First-principles data

Within optB88-vdW//rev-vdW-DF2, the unimolecular surface reaction Me-amd* → CH₃NC(CH₃)NCH₂* + H* on Al/Ru-terminated RuAl(110) (Me-amd: N,N'-dimethylacetamidinate) (remark: not checked against measurements) is found to have an energy of reaction with all species adsorbed separately of -0.32 eV. Within optB88-vdW//rev-vdW-DF2, the reaction N2H4* → 2 NH2* on Ru(10-15) precovered with 1.8 (Cp) per nm² (1.69 nm² cell) (remark: not checked against measurements) is found to have an energy of reaction with all species adsorbed separately of -2.44 eV.